formula & space group & system & functional & RPBE E_ads(N2, molecular) [eV] \\
\hline
CaTbTl2 & P4/mmm & (100) surface & RPBE & -0.69 \\
monoclinic Pr12N7F2 (001) surface & C2/m & - & RPBE & -1.22 \\